Calculated properties

Hf2Sn2Ge4SO15 in Cm, monoclinic, dopants close together | HSE06 (remark: doubtful: it includes the strain energy of another functional's geometry) | pair association energy (negative favors association): -1.021 eV